First-principles data

gaseous TaMe2⁻, triplet, anion of: dimethyltantalum by r2SCAN-D4//ωB97X-D3(BJ) (remark: the singlet is spin-contaminated, so the true gap is probably about twice this; a ground state's spin is unsure) => S–T gap E_singlet − E_triplet (without ZPVE) -0.03 eV
bare (110) face of molybdenum, HfCl4 adsorbed on a full inhibitor layer of butanethiol (bound by BuSH → C4H9S* + ½ H2; 5.9 per nm²), less one molecule per cell,, in-plane cell area 1.54 nm², pressure of the gas 10 Pa by transition-state theory on r2SCAN+rVV10 (remark: not checked against measurements; it binds more strongly between the inhibitors; rates may be too high at low temperature; the adsorbed precursor has a lower state, perhaps behind a barrier; with estimated vibrations) => log10 θ_eq of the intact molecule at 250 °C, neglecting reactions -9.9
adsorbate-free Co (0001) facet, surface Co atom (bonded to H and 9 Co; level with the adsorbate-free surface's top heavy atom; one of 2 alike) beside reacted SiH4 (split into SiH3 (on Co) and H (on Co)), coverage 1.19 × 10¹⁴ cm⁻² by r2SCAN ΔSCF on r2SCAN+rVV10 geometries (remark: its lab check passed, but had no case like this; other products may be lower; about the mean of a spin-split line) => Co 2p3/2 core-level shift with respect to the substrate line -0.03 eV, initial-state component of the Co 2p3/2 binding energy shift with respect to the substrate line -0.05 eV, core-hole screening contribution to the Co 2p3/2 BE shift relative to the substrate signal 0.02 eV
P42/nmc-phase Hf₀.₅Zr₀.₅O₂ with 6.25% Al and 6.25% Sc cation substitution, compensated by vacancies on 3.12% of the O sites, relaxed lattice parameters and positions (zero stress), one Hf₁₄Zr₁₄Al₂Sc₂O₆₂ SQS, no configurational averaging by DFT-LDA (remark: the same calculation in r2SCAN+rVV10 missed its lab check; a more distorted form of the stress-free polar phase is lower; the tetragonal cell is distorted, and is tetragonal only on average) => ΔE vs. Pca2_1 -31.5 meV per formula unit
H atom transfer from adsorbed CH₃CHCHC to the Si-terminated (112) surface of tetragonal WSi₂, leaving CH₂CHCHC* by rev-vdW-DF2 (remark: not checked against measurements; the surface itself rearranges) => reaction energy for separately adsorbed reactants and products -0.16 eV
cyclo[CCHCHCHCHCH] adsorbed on Al-terminated RuAl(100) precovered with 7.4 Al per nm², 1.07 nm² cell by rev-vdW-DF2 (remark: this method missed its lab check on clean surfaces) => energy of formation from CH₄(g) and H₂(g) 6.10 eV, change in adsorption energy relative to the clean surface (positive = weaker binding) -0.01 eV
monoclinic HfO2 (P21/c), N on O's site, on the O site with 3 Hf neighbours at a mean 2.08 Å, net spin 1 μB at charge +4 and 0 μB at charge +3, in a metastable form at charge +4 by HSE (remark: it has rearranged away from the named sites; one charge is never the lowest (negative U)) => offset ΔQ of the potential energy curve minima for charge states +4 and +3 2.80 amu^½ Å, maximum ionic displacement between the +4 and +3 charge states 0.16 angstrom
a-InGaZnO (In:Ga:Zn = 3:1:1), O atom (neighbours In at 2.14 Å (which has 5 O), In at 2.22 Å (5 O), In at 2.32 Å (4 O), In at 2.33 Å (6 O); 2.74 Å from the defect) at an O vacancy (charge +1; the missing O was bonded to 1 In and 3 Zn; nearest metals In at 2.1 Å, Zn at 2.2 Å, Zn at 2.5 Å, Zn at 2.7 Å and Zn at 3.3 Å) by LAK on r2SCAN geometries (remark: not checked against measurements; a learned potential made the glass; it may ionize in a larger cell; this form is never the stable one in HSE06) => contact hyperfine parameter for O-17 -113 MHz, ¹⁷O hyperfine tensor eigenvalue closest to zero -105 MHz, ¹⁷O hyperfine coupling A_yy (intermediate-magnitude principal value) -105 MHz, largest-magnitude principal component of the oxygen-17 hyperfine interaction -129 MHz
a-InGaZnO (In:Ga:Zn = 2:3:1), hydroxyl's O at interstitial H (charge -1; with two electrons trapped on metals) by r2SCAN ΔSCF (remark: a learned potential made the glass; some sites may ionize in a larger cell; some sites include a lasting rearrangement of the glass; most sites are probably less stable than at charge +1) => O 1s XPS BE shift variability between sites (1 SD, n = 8) 0.36 eV
a-InGaZnO (In:Ga:Zn = 5:1:3), Ga atom (bonded to 4 O; 3.85 Å from the defect) at interstitial H (charge -1; as H on metal; nearest metals In at 1.8 Å, In at 2.3 Å, In at 2.4 Å, Zn at 2.7 Å and In at 3.4 Å) by r²SCAN (remark: such values missed their lab check; a learned potential made the glass; usually not the lowest form at this charge; includes a lasting rearrangement of the glass) => ⁷¹Ga quadrupole coupling C_Q (eQV_zz/h) -8.2 MHz, asymmetry parameter of the nuclear quadrupole interaction 0.66
wurtzite-type AlN doped with titanium on 8.33% of the cation sites and carbon on 8.33% of the anion sites, relaxed lattice parameters and positions (zero stress), one Al₄₄Ti₄C₄N₄₄ SQS, no configurational averaging by r2SCAN+rVV10 (remark: this method missed its lab check) => electromechanical coupling coefficient k_t² 9.0 %
CH₃N(CH₃)CH₂CN(CH)CH₃* on Al/Co-terminated CoAl(110) by optB88-vdW//rev-vdW-DF2 (remark: the same calculation in rev-vdW-DF2 missed its lab check) => ΔE_form with CH₄, NH₃ and H₂ gases as the energy reference 5.50 eV
amorphous gallium zinc oxide with an atomic Ga:Zn ratio of 2:1, Zn atom (bonded to 4 O; 3.00 Å from the defect) at an O vacancy holding one H (charge -1; as H on metal; the missing O was bonded to 3 Ga; nearest metals Ga at 1.8 Å, Ga at 2.4 Å, Ga at 2.5 Å, Ga at 2.6 Å and Zn at 3.0 Å) by r²SCAN (remark: such values missed their lab check; a learned potential made the glass; metals trap two of the electrons, and in HSE06 such forms are almost never as stable as charge +1) => ⁶⁷Zn NQCC (C_Q) -16.4 MHz, asymmetry parameter of the nuclear quadrupole interaction 0.59
SiCO glass without hydrogen (carbon content 9 at.%, represented by Si₄₂C₁₀O₆₄), one HF molecule, most favorable site in one cell, center to nearest glass atom 2.51 Å before insertion, shortest contact after insertion 1.59 Å for H–O by rev-vdW-DF2 on r2SCAN+rVV10 geometries (remark: not checked against measurements; the glass is a bond-switching model; for the intact gas, which may also react with the glass) => E(host + dissolved gas) − E(host) − E(free gas) -0.53 eV
porous OSG (SiCOH) network of composition Si₂₇C₁₈O₄₅H₅₄ with three Si atoms for every two methyl groups, one triplet O2 molecule, one amorphous cell, at the diffusion path's bottleneck, nearest atom 2.62 Å from its center in the gas-free matrix, minimum penetrant–matrix distance O–H 2.75 Å by r2SCAN+rVV10 (remark: the glass is a bond-switching model; the search can miss sites where the gas takes an electron or reacts; a lower path may be missing; the top is approximate, as no saddle converged) => hop length d over the migration barrier 3.1 angstrom, largest net host-atom displacement for the hop across the barrier 0.1 angstrom, energy barrier for that single jump from its higher-energy side at coarser settings 0.03 eV, E_m of that single hop from its lower-energy site (coarser settings) 0.03 eV
layer-ordered wurtzite AlN with In on 25% of cation sites, filling one basal plane after the next adjacent one, Al₃₆In₁₂N₄₈ supercell, zero stress by GGA-PBEsol (remark: the same calculation in r2SCAN+rVV10 missed its lab check) => electromechanical coupling coefficient k_t² 4.4 %
gas-phase reaction Al(CH3)3 + Si(OH)(OSiH3)3 → Al(OSi(OSiH3)3)(CH3)2 + CH4, second reactant: a molecular model of a lone silanol; surface modeled: silica by r2SCAN-D4//ωB97X-D3(BJ) (remark: not checked against measurements; the new group bends back onto the metal, which a surface may not allow) => enthalpy change of the reaction at 298 K -186.2 kJ/mol
gaseous BH2(SiMe3), name: (trimethylsilyl)borane by ωB97M-V without VV10//ωB97X-D3(BJ) => permanent electric dipole moment 0.49 D
amorphous SiO₂ surface bearing 4.1 OH groups per nm², reaction O-H* + Si2Cl6 → O-Si(SiCl3)Cl2* + HCl (first ligand exchange; SiCl3 = trichlorosilyl), 1.45 nm² surface cell by r2SCAN+rVV10 (remark: one patch of a glass that a learned potential made) => ΔZPE‡ (transition state minus adsorbed state) -0.01 eV, zero-point energy correction to the transition-state energy relative to the separated reactants 0.00 eV, ZPE contribution to the adsorption energy of the precursor state before reaction 0.02 eV, ΔE_ZPE of the overall reaction, from separated reactants to separated products -0.13 eV
bare (001) face of GaAs with the β-type centered (4×4) reconstruction, reaction Ga(CH3)3(g) → Ga(CH3)2* + CH3* (dissociative adsorption) at the two atoms of one dimer (bare As and bare As), middle dimer of the dimer group, 1.28 nm² slab cell by r2SCAN+rVV10 (remark: not checked against measurements) => adsorption energy before reaction (negative if bound) -0.58 eV, reaction energy from separated reactants to product -1.14 eV
interstitial H near the a-SiO₂/a-InGaZnO₄ interface, 1.9 Å into the amorphous InGaZnO4 from interface 2, bonded to 1 O at charge +1, bonded to 1 O at charge -1, Fermi level at the VBM of amorphous InGaZnO4, against H2 molecules by r²SCAN (remark: one site in one model; not checked against measurements) => defect formation energy in charge state +1 -2.13 eV
C (Fd3̄m, cubic), lattice vacancy adjacent to an interstitial H atom (V_{C}–Hᵢ), charge -2, spin 1/2, about Cs symmetry, nucleus: C with 4 C at 1.53 to 1.55 Å, 2.43 Å from the atom with the most spin, mean of 4 alike by PBEsol on HSE06 geometries => ¹³C isotropic hyperfine parameter a_iso 19.9 MHz, ¹³C anisotropic hyperfine parameter b (A∥ = a + 2b) 2.55 MHz, spin density integrated over the atom's Voronoi cell 0.021 electrons
thermal ALD of RhSi on Si-terminated MnP-type RhSi(011) (axes b < a < c) from RhCp(CO)2, then SiHCl3, then H2, doses: 10 Pa for 2 s then 100 Pa for 10 s then 100 Pa for 10 s, with 5 s purges by a mean-field microkinetic model on rev-vdW-DF2 (worse than guessing on published processes) (remark: this model missed its lab check; the model has no sink for the precursor's carbon, so any that stays limits growth; no sign that the precursor is stable; some by-products' volatility is assumed; rests on which adsorbates are assumed to crowd each other; the precursor may go on decomposing, so the real window may end far lower; the film may be impure) => ALD window upper limit (scan range 50–400 °C) 275 °C
ZnO, Hf atom occupying a Zn lattice site (Hf_{Zn}), in the q = +2 charge state by HSE => Hf self-force constant along the softest principal axis 29.1 eV/Å², middle eigenvalue of the on-site force-constant matrix of Hf 35.3 eV/Å², maximum principal value of the onsite force-constant tensor Φ_ii of the hafnium atom 35.3 eV/Å²
amorphous Ga2O3, O atom (of a hydroxyl; neighbours Ga at 1.97 Å (which has 5 O), Ga at 2.14 Å (5 O), Ga at 2.16 Å (4 O); H at 1.001 Å; 1.0 Å from the defect) at interstitial H (charge -1; as a hydroxyl; nearest metals Ga at 2.6 Å, Ga at 2.6 Å, Ga at 2.8 Å, Ga at 2.8 Å and Ga at 2.9 Å) by r²SCAN (remark: not checked against measurements; a learned potential made the glass; metals trap two of the electrons, and in HSE06 such forms are almost never as stable as charge +1; without the cell's charged background, about 0.2 eV higher per unit of positive charge; with the core hole its sign may differ) => O 1s binding energy shift without final-state effects, relative to the O average in the defect-free film 0.20 eV, O 1s binding energy shift in the initial-state approximation, relative to the same atom without the defect -0.55 eV
gaseous InCl3(NCMe)⁻, doublet, in loosely held pieces, anion of: (acetonitrile)trichloroindium by ωB97X-D3(BJ) => shortest In–Cl interatomic distance 2.428 angstrom, In–N distance 6.521 angstrom
a-InGaZnO (In:Ga:Zn = 3:1:2), O atom (bonded to 3 In and 1 Zn; 3.56 Å from the defect) at interstitial H (charge -1; as H on metal; nearest metals In at 1.8 Å, Zn at 1.8 Å, In at 2.8 Å, Zn at 2.8 Å and Zn at 3.0 Å) by HSE06 on r2SCAN geometries (remark: such values missed their lab check; a learned potential made the glass; usually not the lowest form at this charge; includes a lasting rearrangement of the glass) => ¹⁷O quadrupole coupling C_Q (eQV_zz/h) 2.10 MHz
C at the (213̄1) twin GB in Ru (hcp), at interstitial sites, 1.07 atoms nm⁻² of solute by r2SCAN + Landauer transport (remark: this method missed its lab check on pure metals' clean boundaries; may not be converged) => RA_doped − RA_clean -0.042 fΩ m², specific resistance 0.725 fΩ m², electron reflection coefficient R (mean) 52.4 %, Landauer conductance per unit area 0.7224 ×10¹⁵ S/m²
isolated neutral Be–Sn atom pair, lowest-energy state found, μ > 0 for Sn(δ+) polarity by scalar-relativistic r2SCAN => net electric dipole at a pair distance of 1.5 Å -0.41 D, net electric dipole at a pair distance of 1.6 Å -0.73 D, net electric dipole at a pair distance of 1.8 Å -1.32 D, net electric dipole at a pair distance of 2 Å -1.41 D, net electric dipole at a pair distance of 2.2 Å -1.18 D
low-density a-InGaZnO₄ model with ρ = 5.53 g·cm⁻³, O atom (bonded to 1 In and 2 Ga at 1.83 to 2.22 Å), pristine, quenched model 1 by r2SCAN with semicore states (remark: such values missed their lab check; a learned potential made the glass) => ¹⁷O quadrupole coupling C_Q (eQV_zz/h) 4.15 MHz
CH₃CH₂CH₂CH* → CH₃CH₂CH₂C* + H* on the Sc/Si-terminated ScSi(010) surface (lattice constants c < a < b) by rev-vdW-DF2 (remark: this method missed its lab check; the program warned about an electronic state) => activation energy (E_a) relative to the adsorbed reactant state 0.85 eV
w-Al₀.₈₃Sc₀.₁₇N:Y with Y at 8.33% of cation sites, stress-free, one Al₃₆Sc₈Y₄N₄₈ SQS, homogeneous ferroelectric reversal along the path through the layered-hexagonal nonpolar reference by DFT-LDA (remark: not checked against measurements) => ferroelectric switching barrier 110.9 meV per formula unit, energy difference between the reversed and initial states at fixed dopant positions 3.7 meV per formula unit